First-principles data

compound & symmetry & theory & remark & result \\
\hline
Mg$_{2}$PtSrSi & I4mm, tetragonal & PET-OMAD-S (machine-learned potential) & - & shear modulus (Hill average) 27.96 GPa; Young's modulus (Hill average) 72.83 GPa; elastic constant C11 93.14 GPa; elastic constant C12 34.50 GPa; elastic constant C13 49.38 GPa; elastic constant C33 105.7 GPa \\
Sn$_{7}$C$_{3}$ & Imm2, orthorhombic & PET-OMat-S (machine-learned potential) & doubtful: the cell is unstable against strain in DFT & shear modulus (Hill average) 21.15 GPa; Young's modulus (Hill average) 55.59 GPa; Poisson's ratio (Hill average) 0.314; longitudinal speed of sound in a polycrystal 3.560 km/s; transverse speed of sound in a polycrystal 1.854 km/s; elastic Debye temperature 215.9 K \\
PdGa & P213 & PET-OMAD-S (machine-learned potential) & - & shear modulus (Hill average) 50.45 GPa; Young's modulus (Hill average) 135.4 GPa; elastic constant C11 215.3 GPa; elastic constant C12 106.1 GPa; elastic constant C44 47.87 GPa; Poisson's ratio (Hill average) 0.342 \\
Zn$_{2}$MgS$_{3}$ & P-3m1, trigonal & PBEsol & - & shear modulus (Hill average) 51.48 GPa; Young's modulus (Hill average) 130.2 GPa; elastic constant C11 163.8 GPa; elastic constant C12 59.16 GPa; elastic constant C13 54.10 GPa \\